Computed values

O vacancy near the interface between amorphous Al2O3 and monolayer WSe2, Al2O3 on top, 1.7 Å into the amorphous Al2O3 from interface 1, total charge +2, reaction: H in the O vacancy + H on a nearby anion → the vacancy + H2 by r2SCAN+rVV10 + harmonic transition-state theory (remark: one path at one site in one model; may include a change elsewhere in the stack; a higher saddle may be missing; an end point may not be fully relaxed; more than one step, with one saddle converged; only H's modes are counted, with one too many at the saddle; no tunnelling; not checked against measurements) → reverse H/D kinetic isotope effect at 125 °C 0.8, reverse H/D kinetic isotope effect at 400 °C 0.9
zinc-blende boron arsenide, C-Si pair (C_As–Si_B), charge 0, C3v symmetry, local vibrational mode: the 3rd highest of 9, mostly of atoms other than the defect's C and Si, 2-fold degenerate, in a phonon gap by HSE06 at r2SCAN's lattice (remark: its lab check passed, but had no case like this) → harmonic vibrational frequency (64-site supercell, single k-point) 602 cm^-1
adsorbate-free Al(111), Ru atom (in C5H5Ru; bonded to 5 C, and to 4 Al of the surface) of the adsorbed product of the step RuCp2 → Ru(C5H5)* + C5H5*, 0.91 nm⁻² coverage by r2SCAN+rVV10 (remark: the product may have lower forms) → length of the shortest ruthenium–carbon bond 2.24 angstrom, longest Ru-C bond distance 2.27 angstrom, shortest Ru–Al bond length to the surface 2.36 angstrom, longest Ru–Al(surf) bond length 2.66 angstrom, height z (z = 0 at the top heavy atom of the adsorbate-free surface) 1.5 angstrom
monoclinic HfO2 (space group P21/c), Ti on Hf's site next to a vacancy of O, on the O site with 3 Hf neighbours at a mean 2.08 Å, net spin 0 μB at charge +2 and 1 μB at charge +1 by DD-r2SCAN (remark: the host also self-traps holes; such values missed their lab check) → free-to-bound emission linewidth at 0 K (hole capture in charge state +1) 0.57 eV
adsorbate-free Ti(0001), surface Ti atom (bonded to H and 9 Ti, and to N, C and Si of the adsorbate; 0.3 Å above the adsorbate-free surface's top heavy atom) beside reacted SiMe2(NMe2)2 (split into C4H10NSi (on Ti), 2 × H (on Ti) and C2H6N (on Ti)), 0.84 nm⁻² coverage by r2SCAN ΔSCF on r2SCAN+rVV10 geometries (remark: its lab check passed, but had no case like this; other products may be lower) → Ti 2p3/2 core-level binding energy relative to EF (calibrated against one experimental peak) 453.99 eV, Ti 2p3/2 CLS relative to the substrate component 0.26 eV, Ti 2p3/2 BE shift from the substrate line (initial-state part only) 0.39 eV, ΔBE_final(Ti 2p3/2) vs. substrate peak -0.13 eV
Nb_Ni in the outermost plane of δ-Ni2Si(100) (Ni termination), lattice constants ordered b < a < c by BEEF-vdW on rescaled rev-vdW-DF2 geometries (remark: the same calculation in rev-vdW-DF2 missed its lab check on pure metals; the clean slab may be magnetic) → E_f(Nb_Ni) vs. solid Nb and FM bulk Ni 1.09 eV
bare Rh(111) substrate, ordered monolayer of the phosphonic acid C6H7O3P (R-PO(OH)2 → RPO3* + H2, R = phenyl), surface density 4.02 molecules per nm², 2 in each cell by rev-vdW-DF2 (remark: this kind of calculation missed its lab check; such tilts were far too large) → average tilt of the tails away from the perpendicular to the surface 1 deg
HfZrO4 (HZO) (space group #7), Mg-H pair (Mg_Hf–H_i), M_tot = 1 μ_B at q = 0, M_tot = 0 μ_B at q = -1, metastable state at q = -1 by HISS (remark: one charge is never the lowest (negative U); the host also self-traps holes; such values missed their lab check) → vertical valence-band-to-defect transition energy, initial charge 0 3.14 eV
monoclinic zirconia (space group #14), Ni at the Zr position (Ni_Zr), charge +2, spin 1, about C1 symmetry, nucleus: Zr with 7 O at 2.03 to 2.38 Å, 2.38 Å from the atom with the most spin by DD-PBE0 on HSE06 geometries (remark: not checked against measurements; a lower, rearranged state exists) → e²qQ/h (⁹¹Zr) -49.8 MHz
monolayer of MoS2, then modified (S replaced by F: 8.6 per nm²), recoil ejection of MoF from the surface, kick along the outward normal to the group MoF as a whole with ligands that it shared with its neighbours, which has 3 Mo-S, 2 Mo-F and 2 F-Mo bonds to the surface and whose Mo lies 1.90 Å below the highest atom, 1.40 nm² cell at 0 K, one trajectory after a recoil of 10.65 eV, the departing fragment being the kicked atoms with any ligands that hung on them, less any that have broken away by r2SCAN molecular dynamics → greatest force pulling the departing fragment back 8.62 eV/Å, vertical rise of the escaping fragment at the force maximum 0.48 angstrom
isolated Ca atom on substrate-free 1H-MoSe2 single layer with a through-thickness Se divacancy, one Se atom missing from each face at the same lateral site by HSE06+rVV10 on r2SCAN+rVV10 geometries (remark: the same calculation in r2SCAN+rVV10 missed its lab check) → binding strength at the deepest site, measured from the isolated atom (positive if bound) 3.52 eV, transition-state energy for penetration relative to the free atom -0.54 eV, most favourable site energy, adatom on the perfect sheet taken as zero -2.30 eV, energy of the penetration transition state referenced to the adatom on the pristine sheet 0.68 eV
corundum-type gallium oxide, interstitial Ag (Ag_i) by HSE (remark: the guest may have taken a host atom's site) → Ag–O nearest-neighbour bond length for charge +4 1.93 angstrom
SiH3Cl* dissociation to SiH3* and Cl* on the Ni/Si-terminated NiSi(111) surface at a preadsorbed CO coverage of 8.6 nm⁻², surface cell area 1.16 nm² by rev-vdW-DF2 (remark: not checked against measurements; the surface itself rearranges; the layer rearranges into a higher form than its reference, and a lower one may exist) → ΔE of reaction with adsorbates at infinite separation -0.41 eV
an O vacancy near the interface of GeO2 on Ge(110), 0.6 Å into the amorphous GeO2 from interface 1, at a site bonded to 2 Ge, Fermi level at the VBM of Ge, against O2 molecules by HISS (remark: one site in one model; not checked against measurements) → formation energy (q = +2) 4.09 eV, formation energy (q = +1) 3.63 eV, formation energy (q = 0) 2.93 eV
second intermediate in the aqueous cleavage of the Si-Si bond of Si(OH)F-Si on an edge of a ten-atom cage cut from silicon and capped with H, as on a (100) face (a cluster model of silicon) by OH⁻ with N(CH3)4⁺, 3 further explicit waters, etchant at 1 mol/L, its parts already together, associative path; at this point: with the bond broken and a new group on the center by ωB97M-V/SMD//B3LYP-D4 → IAO atomic charge at the Si centre 1.59 e, intrinsic atomic orbital (IAO) charge of the departing silicon -0.41 e
reaction Cr(CO)5(N2)(g) + e⁻ → Cr(CO)5⁻(g) + N2(g) by PBE0-D3(BJ)//ωB97X-D3(BJ) (remark: not checked against measurements) → thermochemical onset at 0 K -1.28 eV
amorphous oxide of Ga and Zn in the atomic ratio 1:2, Zn atom (bonded to 3 O and 1 H; to 4 O without the defect; 1.94 Å from the defect) at an O vacancy holding one H (charge +1; as H on metal; the missing O was bonded to 1 Ga and 3 Zn; nearest metals Ga at 1.8 Å, Zn at 2.0 Å, Zn at 2.3 Å, Zn at 3.1 Å and Ga at 3.4 Å) by LAK on r2SCAN geometries (remark: such values missed their lab check; a learned potential made the glass; includes a lasting rearrangement of the glass) → ⁶⁷Zn NMR quadrupolar coupling parameter C_Q 38.5 MHz
the reaction (CH3)2NNH2* → N(CH3)2* + NH2* on Mo(110) precovered with 1.1 PhMe per nm², 1.75 nm² cell by harmonic transition-state theory on rev-vdW-DF2 (remark: this method missed its lab check on clean surfaces' barriers; any barrier to entering the layer is left out; may be too fast, as any rise to the separated fragments isn't counted) → log10 γ (reaction probability per gas-phase collision with the surface, no blocking by the layer, 300 °C) 0.0
IrAl (space group Pm-3m), 0.2 at.% excess Ir by PBEsol + transition-state theory with r2SCAN vibrations (remark: the same calculation in r2SCAN missed its lab check on diffusion in compounds; pairs of vacancies form at almost no cost in this crystal; a lower path may exist) → Arrhenius activation energy of the mass-transport diffusion coefficient of complete formula units (not a tracer coefficient) at 300 °C 3.34 eV, lg(D/(cm²/s)) for net, non-tracer transport of entire formula units, T = 100 °C -47.7, lg(D/(cm²/s)) for net, non-tracer transport of entire formula units, T = 300 °C -32.0, lg(D/(cm²/s)) for net, non-tracer transport of entire formula units, T = 400 °C -27.6, D0 for net transport of whole formula units (not tracer) 0.002 cm²/s
4H-SiC (space group P63mc), Mg on Si's site next to Si on C's site, 4H polytype, charge -1, C3v symmetry, local vibrational mode: the 2nd highest of 4, mostly of atoms other than the defect's Mg, 2-fold degenerate, in a phonon gap by r²SCAN (remark: its lab check passed, but had no case like this) → harm. freq. 701 cm^-1, harmonic frequency from the reduced set of displacements used to compare functionals 704 cm^-1, harmonic mode frequency ω (defect Mg as ²⁶Mg instead of ²⁴Mg) 700 cm^-1
reduced-density amorphous InGaZnO4 (ρ = 4.75 g cm⁻³), Zn atom (bonded to 4 O; 3.97 Å from the defect) at an O vacancy (charge +2; the missing O was bonded to 2 In and 1 Ga; nearest metals Ga at 2.1 Å, In at 2.3 Å, In at 3.2 Å, In at 3.2 Å and Zn at 4.0 Å) by r²SCAN (remark: not checked against measurements; a learned potential made the glass; includes a lasting rearrangement of the glass; without the cell's charged background, about 0.2 eV higher per unit of positive charge; with the core hole its sign may differ) → initial-state Zn 1s binding energy relative to the average for zinc in the defect-free film -0.17 eV, Zn 1s BE shift (initial state only, same atom, defective minus pristine) 0.05 eV
Ca/Ti co-substituted wurtzite GaN with cation-site fractions of 16.7% Ca and 16.7% Ti, (0001) film, εxx = εyy = 0%, single SQS cell (Ga32Ca8Ti8N48) by r2SCAN+rVV10 → average bond length lav of Ca 2.279 angstrom
AlN (P63mc) with S on 1.39% of the N sites (6.7×10²⁰ cm⁻³), periodic array of neutral dopants, at the undoped r2SCAN lattice, site symmetry m, no spin-orbit coupling by LAK on r2SCAN geometries (remark: not checked against measurements; other states lie between the host-like edges) → calculated doping-induced band gap change between the host-like band edges 0.044 eV
adsorbed CH3N → adsorbed CH3 + adsorbed N on η2-CuAl(001) with Al/Cu termination, lattice axes labelled so that b < c < a by rev-vdW-DF2 (remark: not checked against measurements) → ΔE of reaction with adsorbates at infinite separation -0.18 eV
α-Al2O3 (space group R-3c), Ge on Al's site next to Zr on Al's site, in its lowest form at each charge by HSE (remark: the supercell may bias an open shell's anisotropy; not checked against measurements) → variation in defect formation energy with Fermi level at the top of the valence band, charge state -1, isotropic volume change of -1.5% 581 meV, variation in defect formation energy with Fermi level at the top of the valence band, charge state -1, isotropic volume change of +1.5% -568 meV, strain-induced shift in formation energy under -2% in-plane biaxial strain on (001), q = -1, EF = E_VBM 1577 meV, strain-induced shift in formation energy under +2% in-plane biaxial strain on (001), q = -1, EF = E_VBM -1722 meV, change in defect formation energy at -1% strain under uniaxial stress along [100], charge state -1, Fermi level at the VBM 265 meV, change in defect formation energy at +1% strain under uniaxial stress along [100], charge state -1, Fermi level at the VBM -312 meV
attack of HF(aq) that breaks the Si–N bond of Si(OH)3-NHSiH3 (a cluster representing silicon nitride), explicit solvation by 2 further H2O, 1 mol dm⁻³ etchant, by an associative mechanism by ωB97M-V/SMD//B3LYP-D4 (remark: this method missed its lab check; ωB97M-V's Si-N barriers are far below those from measured etch rates) → maximum Gibbs energy rise from the reactants or any minimum to a later transition state at 25 °C 56.0 kJ mol⁻¹, log10(k_Eyring/s⁻¹) per bond at 25 °C with 1 mol/L etchant 3.0, log_10 of the second-order transition-state theory rate constant per bond in M⁻¹ s⁻¹ (25 °C, dilute limit) 3.0
diamond cubic Si (space group Fd-3m), B on Si's site next to Se on Si's site, charge 0, spin 1/2, about Cs symmetry, nucleus: Si with 3 Si at 2.34 to 2.35 Å and 1 Se at 2.53 Å, with the most spin, mean of 2 alike by r2SCAN on HSE06 geometries (remark: probably depends on the cell's size; the isotropic part lacks core polarization) → isotropic hyperfine constant a(²⁹Si) -33.5 MHz, axial component b of the ²⁹Si hyperfine tensor (A∥ = a + 2b) -11.9 MHz
a-InGaZnO (In:Ga:Zn = 4:1:1), Zn atom (bonded to 4 O; 3.16 Å from the defect) at interstitial H (charge -1; as a hydroxyl; nearest metals In at 2.6 Å, In at 2.7 Å, In at 2.8 Å, Zn at 3.2 Å and In at 3.2 Å) by r²SCAN (remark: such values missed their lab check; a learned potential made the glass; it may ionize in a larger cell; metals trap two of the electrons, and in HSE06 such forms are almost never as stable as charge +1) → ⁶⁷Zn NMR quadrupolar coupling parameter C_Q 16.6 MHz, asymmetry parameter of the nuclear quadrupole interaction 0.68
gas-phase dissociation PhPO3H2 → Ph + PO(OH)2, parent molecule: phenylphosphonic acid by CCSD(T)//ωB97X-D3(BJ) (remark: not checked against measurements) → energy required to break the bond at T = 0 K 4.42 eV
initially bare α-MoO3(010), after adsorbing 10.8 HCl per nm², 1.29 nm² cell by r2SCAN+rVV10 (remark: a rebuilt layer, which a real surface needn't reach; from a provisional projection; the slab may be too thin) → ICOHP before modification, averaged over the intact back bonds between O and lifted surface Mo bound to 3 added Cl -4.88 eV, ⟨ICOHP⟩ of intact Mo–O back bonds after modification (lifted surface Mo carrying 3 added Cl) -5.16 eV
Re (rhenium) (space group #194), sheared along [-12-10] on (10-10), cell otherwise free to relax by r²SCAN (remark: in r2SCAN the structure is unstable, or nearly so, even before it's strained) → strain along the plane normal under 1.4% shear 0.0 %, strain along the plane normal under 3.5% shear 0.2 %, strain along the plane normal under 7% shear 0.8 %, strain along the plane normal under 10.5% shear 2.0 %, strain along the plane normal under 12.2% shear 2.6 %, strain along the plane normal under 14% shear 3.2 %
bare (110)-oriented RuAl surface, ordered monolayer of the sulfonic acid C12H26O3S (R-SO3H → RSO3* + ½ H2, R = dodecyl) by rev-vdW-DF2 (remark: this kind of calculation missed its lab check; r2SCAN+rVV10's magnetism here may be an artefact) → grafting density σ with the lower energy per molecule (tested at 3.19 and 3.99) 3.19 molecules/nm²